Computed values

gas-phase ligand exchange Ru(C2H5)Cp(CO)2 + AlI3 → RuCpI(CO)2 + Al(C2H5)I2 by transition-state theory with Eckart tunneling on PW6B95-D3(BJ)//ωB97X-D3(BJ) (remark: not checked against measurements) => decadic logarithm of the reaction rate constant in cm³ per molecule per second at 100 °C in the high-pressure limit -17.6, decadic logarithm of the reaction rate constant in cm³ per molecule per second at 200 °C in the high-pressure limit -17.4, decadic logarithm of the reaction rate constant in cm³ per molecule per second at 300 °C in the high-pressure limit -17.2, decadic logarithm of the reaction rate constant in cm³ per molecule per second at 400 °C in the high-pressure limit -17.1
gas-phase reaction Al(CH3)3 + Si(NH2)(OSiH3)3 → Al(NHSi(OSiH3)3)(CH3)2 + CH4, second reactant: a molecular model of an amino group on oxide; surface modeled: silicon oxynitride by transition-state theory with Eckart tunneling on ωB97M-V//ωB97X-D3(BJ) (remark: not checked against measurements) => decadic logarithm of the reaction rate constant in cm³ per molecule per second at 100 °C in the high-pressure limit -17.8, decadic logarithm of the reaction rate constant in cm³ per molecule per second at 200 °C in the high-pressure limit -17.6, decadic logarithm of the reaction rate constant in cm³ per molecule per second at 300 °C in the high-pressure limit -17.4, decadic logarithm of the reaction rate constant in cm³ per molecule per second at 400 °C in the high-pressure limit -17.2
the gas-phase abstraction SiHCl3 + O → SiCl3 + OH by transition-state theory with Eckart tunneling on CCSD(T)//ωB97X-D3(BJ) (remark: this method's rates of abstraction were about tenfold off measurements) => decadic logarithm of the reaction rate constant in cm³ per molecule per second at 100 °C in the high-pressure limit -14.5, decadic logarithm of the reaction rate constant in cm³ per molecule per second at 200 °C in the high-pressure limit -13.8, decadic logarithm of the reaction rate constant in cm³ per molecule per second at 300 °C in the high-pressure limit -13.3, decadic logarithm of the reaction rate constant in cm³ per molecule per second at 400 °C in the high-pressure limit -13.0
the gas-phase insertion GeH4 + GeH2 → GeH3GeH3 by transition-state theory with Eckart tunneling on r²SCAN-D4//ωB97X-D3(BJ) (remark: the same calculation in ωB97M-V missed its lab check on rates; part of the path wasn't followed, so the barrier may be higher; overstated, as the saddle lies below the reactants; may be far slower at low pressure) => decadic logarithm of the reaction rate constant in cm³ per molecule per second at 100 °C in the high-pressure limit -9.4, decadic logarithm of the reaction rate constant in cm³ per molecule per second at 200 °C in the high-pressure limit -9.4, decadic logarithm of the reaction rate constant in cm³ per molecule per second at 300 °C in the high-pressure limit -9.4, decadic logarithm of the reaction rate constant in cm³ per molecule per second at 400 °C in the high-pressure limit -9.4
reaction Al(CH<sub>3</sub>)<sub>3</sub>(g) + SiH<sub>2</sub>Cl<sub>2</sub>(g) → Al(SiHCl<sub>2</sub>)(CH<sub>3</sub>)<sub>2</sub>(g) + CH<sub>4</sub>(g) by transition-state theory with Eckart tunneling on PW6B95-D3(BJ)//ωB97X-D3(BJ) (remark: not checked against measurements) => decadic logarithm of the reaction rate constant in cm³ per molecule per second at 100 °C in the high-pressure limit -30.1, decadic logarithm of the reaction rate constant in cm³ per molecule per second at 200 °C in the high-pressure limit -26.9, decadic logarithm of the reaction rate constant in cm³ per molecule per second at 300 °C in the high-pressure limit -24.7, decadic logarithm of the reaction rate constant in cm³ per molecule per second at 400 °C in the high-pressure limit -23.1
gas-phase ligand exchange Mo(CH2CHCH2)Cp(CO)2 + AlCl3 → MoCpCl(CO)2 + Al(CH2CHCH2)Cl2 by transition-state theory with Eckart tunneling on r²SCAN-D4//ωB97X-D3(BJ) (remark: not checked against measurements; in ωB97M-V at 300 °C it's limited by the products' separation, so only an upper bound) => decadic logarithm of the reaction rate constant in cm³ per molecule per second at 100 °C in the high-pressure limit -28.5, decadic logarithm of the reaction rate constant in cm³ per molecule per second at 200 °C in the high-pressure limit -24.0, decadic logarithm of the reaction rate constant in cm³ per molecule per second at 300 °C in the high-pressure limit -21.1, decadic logarithm of the reaction rate constant in cm³ per molecule per second at 400 °C in the high-pressure limit -19.1
the gas-phase ligand exchange WOF4 + AlH3 → WH(O)F3 + AlH2F by transition-state theory with Eckart tunneling on PW6B95-D3(BJ)//ωB97X-D3(BJ) (remark: not checked against measurements; in ωB97M-V at 300 °C it's limited by collisions, so only an upper bound; overstated, as the saddle lies below the reactants) => decadic logarithm of the reaction rate constant in cm³ per molecule per second at 100 °C in the high-pressure limit -9.4, decadic logarithm of the reaction rate constant in cm³ per molecule per second at 200 °C in the high-pressure limit -9.3, decadic logarithm of the reaction rate constant in cm³ per molecule per second at 300 °C in the high-pressure limit -9.3, decadic logarithm of the reaction rate constant in cm³ per molecule per second at 400 °C in the high-pressure limit -9.2
gas-phase reaction HfI4 + SiH3OH → Hf(OSiH3)I3 + HI, second reactant: a molecular model of a lone silanol, in its smallest model; surface modeled: silica by transition-state theory with Eckart tunneling on PBE0-D3(BJ)//ωB97X-D3(BJ) (remark: not checked against measurements) => decadic logarithm of the reaction rate constant in cm³ per molecule per second at 100 °C in the high-pressure limit -14.1, decadic logarithm of the reaction rate constant in cm³ per molecule per second at 200 °C in the high-pressure limit -14.1, decadic logarithm of the reaction rate constant in cm³ per molecule per second at 300 °C in the high-pressure limit -14.1, decadic logarithm of the reaction rate constant in cm³ per molecule per second at 400 °C in the high-pressure limit -14.0
gas-phase abstraction from Ga(CH<sub>3</sub>)<sub>3</sub> by OH to form Ga(CH<sub>2</sub>)(CH<sub>3</sub>)<sub>2</sub> and H<sub>2</sub>O by transition-state theory with Eckart tunneling on PW6B95-D3(BJ)//ωB97X-D3(BJ) (remark: in ωB97M-V at 300 °C it's limited by collisions, so only an upper bound; overstated, as the saddle lies below the reactants) => decadic logarithm of the reaction rate constant in cm³ per molecule per second at 100 °C in the high-pressure limit -9.2, decadic logarithm of the reaction rate constant in cm³ per molecule per second at 200 °C in the high-pressure limit -9.2, decadic logarithm of the reaction rate constant in cm³ per molecule per second at 300 °C in the high-pressure limit -9.2, decadic logarithm of the reaction rate constant in cm³ per molecule per second at 400 °C in the high-pressure limit -9.4
gas-phase reaction Hf(MeCp)2(CH3)2 + cyclo[OSiH2OSiH2] → Hf(OSiH2OSiH2CH3)(MeCp)2(CH3), second reactant: a molecular model of a siloxane ring of two Si; surface modeled: silica by transition-state theory with Eckart tunneling on PBE0-D3(BJ)//ωB97X-D3(BJ) (remark: not checked against measurements; overstated, as the saddle lies below the reactants) => decadic logarithm of the reaction rate constant in cm³ per molecule per second at 100 °C in the high-pressure limit -17.5, decadic logarithm of the reaction rate constant in cm³ per molecule per second at 200 °C in the high-pressure limit -17.3, decadic logarithm of the reaction rate constant in cm³ per molecule per second at 300 °C in the high-pressure limit -17.1, decadic logarithm of the reaction rate constant in cm³ per molecule per second at 400 °C in the high-pressure limit -17.0
gas-phase reaction CH3CH2OH + Si(NH2)(OSiH3)3 → NH3 + Si(OSiH3)3(OCH2CH3), second reactant: a molecular model of an amino group on oxide; surface modeled: silicon oxynitride by transition-state theory with Eckart tunneling on ωB97M-V//ωB97X-D3(BJ) (remark: not checked against measurements) => decadic logarithm of the reaction rate constant in cm³ per molecule per second at 100 °C in the high-pressure limit -25.3, decadic logarithm of the reaction rate constant in cm³ per molecule per second at 200 °C in the high-pressure limit -23.5, decadic logarithm of the reaction rate constant in cm³ per molecule per second at 300 °C in the high-pressure limit -22.4, decadic logarithm of the reaction rate constant in cm³ per molecule per second at 400 °C in the high-pressure limit -21.5
gas-phase oxidative addition Ir(EtCp) + NH3 → IrH(EtCp)(NH2) by transition-state theory with Eckart tunneling on r²SCAN-D4//ωB97X-D3(BJ) (remark: the same calculation in ωB97M-V missed its lab check on rates; in ωB97M-V at 300 °C it's limited by collisions, so only an upper bound; needs a change of spin, so may be far slower; overstated, as the saddle lies below the reactants; may be far slower at low pressure; strong spin-orbit coupling is left out) => decadic logarithm of the infinite-pressure rate coefficient in cm³ s⁻¹ molecule⁻¹ for the triplet route at 100 °C -9.3, decadic logarithm of the infinite-pressure rate coefficient in cm³ s⁻¹ molecule⁻¹ for the triplet route at 200 °C -9.2, decadic logarithm of the infinite-pressure rate coefficient in cm³ s⁻¹ molecule⁻¹ for the triplet route at 300 °C -9.2, decadic logarithm of the infinite-pressure rate coefficient in cm³ s⁻¹ molecule⁻¹ for the triplet route at 400 °C -9.1
gas-phase ligand exchange GeCl4 + Al(N(CH3)2)3 → GeCl3N(CH3)2 + Al(N(CH3)2)2Cl by transition-state theory with Eckart tunneling on PBE0-D3(BJ)//ωB97X-D3(BJ) (remark: not checked against measurements; overstated, as the saddle lies below the reactants) => decadic logarithm of the reaction rate constant in cm³ per molecule per second at 100 °C in the high-pressure limit -14.8, decadic logarithm of the reaction rate constant in cm³ per molecule per second at 200 °C in the high-pressure limit -14.9, decadic logarithm of the reaction rate constant in cm³ per molecule per second at 300 °C in the high-pressure limit -14.9, decadic logarithm of the reaction rate constant in cm³ per molecule per second at 400 °C in the high-pressure limit -14.9
formation of Pt(SiH2Cl)Cl3(CO)2 from PtCl2(CO)2 and SiH2Cl2 by gas-phase oxidative addition by transition-state theory with Eckart tunneling on PW6B95-D3(BJ)//ωB97X-D3(BJ) (remark: the same calculation in ωB97M-V missed its lab check on rates; part of the path wasn't followed, so the barrier may be higher; may be far slower at low pressure) => decadic logarithm of the reaction rate constant in cm³ per molecule per second at 100 °C in the high-pressure limit -41.1, decadic logarithm of the reaction rate constant in cm³ per molecule per second at 200 °C in the high-pressure limit -35.6, decadic logarithm of the reaction rate constant in cm³ per molecule per second at 300 °C in the high-pressure limit -32.0, decadic logarithm of the reaction rate constant in cm³ per molecule per second at 400 °C in the high-pressure limit -29.4
homogeneous gas reaction in which MoO<sub>2</sub>F<sub>2</sub> and SiH<sub>2</sub>Cl<sub>2</sub> swap ligands to yield MoO<sub>2</sub>ClF and SiH<sub>2</sub>ClF by transition-state theory with Eckart tunneling on PBE0-D3(BJ)//ωB97X-D3(BJ) (remark: not checked against measurements) => decadic logarithm of the reaction rate constant in cm³ per molecule per second at 100 °C in the high-pressure limit -22.0, decadic logarithm of the reaction rate constant in cm³ per molecule per second at 200 °C in the high-pressure limit -20.5, decadic logarithm of the reaction rate constant in cm³ per molecule per second at 300 °C in the high-pressure limit -19.5, decadic logarithm of the reaction rate constant in cm³ per molecule per second at 400 °C in the high-pressure limit -18.8
homogeneous gas reaction in which SiH<sub>2</sub>Cl<sub>2</sub> and Al(C<sub>2</sub>H<sub>5</sub>)<sub>3</sub> swap ligands to yield SiHCl<sub>2</sub>CH<sub>2</sub>CH<sub>3</sub> and AlH(C<sub>2</sub>H<sub>5</sub>)<sub>2</sub> by transition-state theory with Eckart tunneling on PW6B95-D3(BJ)//ωB97X-D3(BJ) (remark: not checked against measurements) => decadic logarithm of the reaction rate constant in cm³ per molecule per second at 100 °C in the high-pressure limit -22.7, decadic logarithm of the reaction rate constant in cm³ per molecule per second at 200 °C in the high-pressure limit -21.3, decadic logarithm of the reaction rate constant in cm³ per molecule per second at 300 °C in the high-pressure limit -20.3, decadic logarithm of the reaction rate constant in cm³ per molecule per second at 400 °C in the high-pressure limit -19.6